Lu2C (P-3m1); r2SCAN; mass per unit volume: 9.573 g/cc; nearest-neighbor distance averaged over all atoms: 2.404 Å; cell parameter a: 3.488 Å; c lattice constant: 5.959 Å; mean bond length between the Lu site and its 3 nearest neighbours: 2.404 Å
Fe3CoNi4 (P4/mmm, no. 123); PBEsol; mass per unit volume: 8.979 g/cc; nearest-neighbor distance averaged over all atoms: 2.455 Å; cell parameter a: 2.455 Å; c lattice constant: 14.16 Å; mean bond length between the Ni site and its 12 nearest neighbours: 2.471 Å
ZnCdSb8 (P-1, no. 2); PBEsol; mass per unit volume: 6.525 g/cc; nearest-neighbor distance averaged over all atoms: 2.809 Å; cell parameter a: 5.841 Å; b: 6.048 Å; c lattice constant: 8.382 Å; average distance from the Sb site to its first coordination shell: 2.853 Å
PbMg2ZnTe4 (Pmm2, no. 25); HSE06; mass per unit volume: 4.877 g/cc; nearest-neighbor distance averaged over all atoms: 2.771 Å; cell parameter a: 4.535 Å; b: 9.674 Å; c lattice constant: 6.454 Å; mean bond length between the Pb site and its 4 nearest neighbours: 3.129 Å
V3Fe (Pm-3n, no. 223); r2SCAN; mass per unit volume: 7.031 g/cc; nearest-neighbor distance averaged over all atoms: 2.378 Å; cell parameter a: 4.619 Å; mean bond length between the Fe site and its 12 nearest neighbours: 2.582 Å
HgAt (Fm-3m, no. 225); r2SCAN; mass per unit volume: 9.435 g/cc; nearest-neighbor distance averaged over all atoms: 3.306 Å; cell parameter a: 6.612 Å; mean bond length between the Hg site and its 6 nearest neighbours: 3.306 Å
ZrGe (P63/mmc, no. 194), starting prototype: wurtzite; r2SCAN; mass per unit volume: 5.386 g/cc; nearest-neighbor distance averaged over all atoms: 2.684 Å; cell parameter a: 4.662 Å; c lattice constant: 5.367 Å; d_min(Zr–any atom): 2.684 Å
LaMnSb2 (P4/nmm); r2SCAN; mass per unit volume: 6.794 g/cc; nearest-neighbor distance averaged over all atoms: 2.997 Å; cell parameter a: 4.398 Å; c lattice constant: 11.05 Å; mean bond length between the La site and its 12 nearest neighbours: 3.485 Å
A15 Ti3Ir, under uniaxial strain of +1.5% in the [110] direction; r2SCAN; mass per unit volume: 8.918 g/cc; nearest-neighbor distance averaged over all atoms: 2.543 Å; shortest center-to-vertex distance in the Ir coordination polyhedron: 2.659 Å; longest Ir–X distance (X = first-shell neighbor): 2.893 Å; average lateral strain: -0.576 %
Cs2HgTe2 (C2/m, no. 12); PBEsol; mass per unit volume: 4.857 g/cc; nearest-neighbor distance averaged over all atoms: 3.120 Å; cell parameter a: 16.77 Å; b: 5.871 Å; c lattice constant: 5.058 Å; lattice angle β of the conventional cell: 97.67 deg
CoAg2AuIn2 (P3m1, no. 156); r2SCAN; mass per unit volume: 10.83 g/cc; nearest-neighbor distance averaged over all atoms: 2.797 Å; cell parameter a: 4.638 Å; c lattice constant: 5.771 Å; mean bond length between the Au site and its 14 nearest neighbours: 3.057 Å
Ru2Cu7 (Immm); PBEsol; mass per unit volume: 9.993 g/cc; nearest-neighbor distance averaged over all atoms: 2.485 Å; cell parameter a: 2.622 Å; b: 3.580 Å; c lattice constant: 22.91 Å; mean bond length between the Ru site and its 11 nearest neighbours: 2.592 Å
Ga4P3As (I-42m); HSE06; mass per unit volume: 4.434 g/cc; nearest-neighbor distance averaged over all atoms: 2.374 Å; cell parameter a: 5.510 Å; c lattice constant: 11.02 Å; mean bond length between the As site and its 4 nearest neighbours: 2.437 Å
SrCoCdGa2 (P4/mmm); r2SCAN; mass per unit volume: 6.239 g/cc; nearest-neighbor distance averaged over all atoms: 2.533 Å; cell parameter a: 4.607 Å; c lattice constant: 4.996 Å; mean bond length between the Cd site and its 2 nearest neighbours: 2.498 Å
MgCd3Se3Te (Pmm2, no. 25); r2SCAN; mass per unit volume: 6.329 g/cc; nearest-neighbor distance averaged over all atoms: 2.817 Å; cell parameter a: 4.062 Å; b: 5.750 Å; c lattice constant: 8.157 Å; mean bond length between the Cd site and its 6 nearest neighbours: 2.887 Å
Hf3ScBi2As2 (P3m1, no. 156); r2SCAN; mass per unit volume: 10.51 g/cc; nearest-neighbor distance averaged over all atoms: 2.759 Å; cell parameter a: 3.945 Å; c lattice constant: 13.46 Å; mean bond length between the Sc site and its 3 nearest neighbours: 2.699 Å